DFT results

HfCp2Cl2 adsorbed on bare θ-TaN(0001), ending in Ta, coverage 1.12 per nm², intact by vdW-DF2 (remark: partly dissociated, with a bond stretched by over 18%; the surface is metastable, as it has a lower form; at best metastable, as a reacted form is lower in r2SCAN+rVV10) => shortest C-Ta bond length between adsorbate and surface 2.15 Å
a-InGaZnO4 obtained at a quenching rate of 3 K ps⁻¹, O atom (bonded to 2 In and 1 Zn; 3.06 Å from the defect) at interstitial H (charge -1; as H on metal; nearest metals Zn at 1.8 Å, In at 2.0 Å, In at 2.4 Å, Ga at 2.7 Å and Ga at 2.7 Å) by r2SCAN (remark: not checked against measurements; a learned potential made the glass; usually not the lowest form at this charge; without the cell's charged background, about 0.2 eV higher per unit of positive charge; with the core hole its sign may differ) => O 1s XPS binding energy shift (initial-state approximation) referenced to the mean of all O sites in the defect-free film -0.45 eV, O 1s BE shift (initial state only, same atom, defective minus pristine) 0.03 eV